DFT results

| formula | case | functional | remark | binding energy at the deepest site in the host (free gas as zero, negative if bound, median across 5 cells) [eV] |
|---|---|---|---|---|
| amorphous TiSi2O6 | one CH4 molecule | r2SCAN on r2SCAN+rVV10 geometries | not checked against measurements; a learned potential made the glass; in some cells counted from a lower form of the glass | -0.05 |
| amorphous HfAl2O5 | one Kr atom | r2SCAN on r2SCAN+rVV10 geometries | not checked against measurements; a learned potential made the glass; in some cells counted from a lower form of the glass | 2.12 |